Calculated properties

[r2SCAN] 4H-carborundum (#186), Zn_Si, polytype 4H, h site of the Si sublattice, defect charge -2: distance between Zn and its 4 nearest C neighbours = 2.03 Å, Zn–C bond-stretching force constant (4 nearest C neighbours) = 6.5 eV/Å²